compound & symmetry & theory & calculated energy gap for the semiconducting spin direction [eV] \\
\hline
trigonal Pu2TlCl6 & P-31m & r2SCAN+rVV10 & 4.91 \\
monoclinic Ru2Mn2Cu3CaO12 & C2/m & r2SCAN+U & 0.96 \\
tetragonal Cu2BiF8 & I422 & r²SCAN & 1.61 \\
orthorhombic Pu2Rb2Br7 & Cmmm & r2SCAN+rVV10 & 4.34 \\
NaSrPu2Te4 & P2/m & r2SCAN+rVV10 & 2.03 \\
trigonal Mn3I7Br & P3m1 & r2SCAN+U+rVV10 & 2.89 \\
orthorhombic BiEu2S4 & Pnma & r²SCAN & 2.10 \\
monoclinic Re2Eu5O12 & C2/m & r²SCAN & 2.06 \\